Calculated properties

| Compound | Symmetry | System | Method | Remark | Result |
|---|---|---|---|---|---|
| gaseous Hf(iPr)(NMe2)3 | - | name: tris(dimethylamido)(isopropyl)hafnium | binary-encounter-Bethe (BEB) theory on Hartree-Fock orbitals with an ωB97M-V threshold | not checked against measurements | total electron-impact ionization cross section Q_ion(50 eV) 33.5 Å²; total electron-impact ionization cross section Q_ion(70 eV) 35.7 Å²; total electron-impact ionization cross section Q_ion(100 eV) 34.8 Å²; total electron-impact ionization cross section Q_ion(200 eV) 27.7 Å²; total electron-impact ionization cross section Q_ion(500 eV) 16.3 Å²; total electron-impact ionization cross section Q_ion(1000 eV) 9.86 Å² |
| Ga2O3 in the amorphous phase | - | O atom (bonded to 3 Ga; 3.75 Å from the defect) at an O vacancy with one H 3.0 Å away (charge -1; as H on metal; the missing O was bonded to 3 Ga; the metals nearest to the vacant site are Ga at 1.5 Å, Ga at 1.8 Å, Ga at 2.3 Å, Ga at 3.2 Å and Ga at 3.5 Å) | HSE06 on r²SCAN geometries | such values missed their lab check; a learned potential made the glass; metals trap two of the electrons | nuclear quadrupole coupling constant C_Q of ¹⁷O 5.40 MHz |
| α-cristobalite SiO2(101) slab bearing 4.9 single silanols (≡Si-OH) per square nanometer of surface | - | band of the symmetric C-H stretch of CH3 bonded to C (mixed with the antisymmetric C-H stretch of CH3 bonded to N; one mode per cell) at the reacting site before the step O-Hf(NEtMe)(OH)2* + H2O → O-Hf(OH)3* + HNEtMe (earlier: Hf(NEtMe)4 binds at O-H and loses NEtMe as HNEtMe, then H2O replaces the grafted group's NEtMe with OH, releasing HNEtMe (twice)), simulation cell of 1.6 nm² | PBEsol | not checked against measurements | infrared band strength per cell for out-of-plane polarisation 0.5 km/mol |
| nonpolar o-phase (Pbcn) HfO2 (011) film with 8 layers of metal ions and vacuum on both sides | - | planes indexed using lattice constants 4.9, 5.7, 5.2 Å, after adsorption of 2 H2O on each face of the 38 Å² cell | one-shot HSE06 on r²SCAN+rVV10 orbitals and geometries | not checked against measurements; sensitive to the arrangement of H; the k-mesh can miss a band edge | ionisation potential referenced to the higher of the two faces' vacuum levels 8.29 eV; ionization potential (IP) at the face with the lower vacuum level 8.26 eV; electron affinity referenced to the higher of the slab's two vacuum levels 1.67 eV; electron affinity relative to the lower of the film's two vacuum levels 1.63 eV; calculated band gap (counting any surface states) 6.63 eV |
| sinoite (Si2N2O) | - | complex formed by a P dopant on a Si site and a F dopant on an O site, minimum-energy configuration at every charge state | HSE06 | not checked against measurements | (0/1+) defect level above the top of the valence band 2.22 eV; d(ET − EV)/dp, +1/0 level 31 meV/GPa; d[EC − ε(+1/0)]/dP 27 meV/GPa |
| aqueous cleavage of the Hf-O bond of Hf(OH)3-OTi(OH)3 (a cluster model of doped or mixed HfO2) by acid hydrolysis with H3O⁺ | - | hydrolytic pathway, 1 M etchant, 3 added explicit waters | ωB97M-V/SMD//B3LYP-D4 | this method missed its lab check; includes the metal's uptake of water; the metal may hold too few waters; forms with a further bridge, which can be much lower, were left out | Gibbs free energy of activation for Hf–O bond cleavage at 25 °C relative to the separated reactants -12.1 kJ mol⁻¹ |
| initially bare Mo(211), after adsorbing 16.5 N per nm² | - | 0.97 nm² cell | r²SCAN+rVV10 | a rebuilt layer, which a real surface needn't reach; its electronic state is in doubt; r2SCAN+rVV10's magnetism here may be an artefact | average Bader effective charge of introduced N bonded to 5 Mo, at least one at a height exceeding 0.6 Å above that N -1.44 e; average bond distance r(N–Mo) for added N located more than 0.6 Å below the topmost of its 5 bonded Mo 2.084 Å |
| zinc-blende GaAs | F-43m | Zn on Ga's site next to a vacancy of As, charge +1, spin 1/2, about Cs symmetry, nucleus: As with 4 Ga at 2.45 to 2.46 Å, 6.19 Å from the atom with the most spin | PBEsol on HSE06 geometries | this charge is never the stable one | net unpaired spin inside the atomic Voronoi polyhedron 0.013 electrons |
| an extra Ni atom in amorphous Al2SiO5 | - | mean over cells' lowest sites | r²SCAN+rVV10 on r²SCAN geometries | not checked against measurements; a learned potential made the glass; inside a band | (2+/3+) defect level above the top of the valence band -1.04 eV |
| antipolar orthorhombic (Pbca) HfO2 doped with 12.5 cat.% Ti | - | polar-phase (111) in-plane lattice, ε∥ = 0%, this phase in its lowest-energy epitaxial orientation, single quasirandom Hf28Ti4O64 supercell | r²SCAN+rVV10 | - | cell volume per cation 32.34 Å³; σin-plane, mean (+ tensile, − compressive) 1.2 GPa |
| reaction 1/2 [RhCl(CO)2]2(g) + 1/2 H2O2(g) → Rh(s) + 2 CO(g) + 1/2 O2(g) + HCl(g) | - | - | ωB97M-V with measured sublimation enthalpies | this method missed its lab check | ΔrH(298 K) 1.25 eV |
| amorphous gallium-zinc oxide (1:1 Ga:Zn) | - | Ga atom (bonded to 4 O at 1.81 to 1.91 Å), defect-free, melt-quenched sample 4 | HSE06 on r²SCAN geometries | such values missed their lab check; a learned potential made the glass | ⁷¹Ga QCC (C_Q) 19.5 MHz |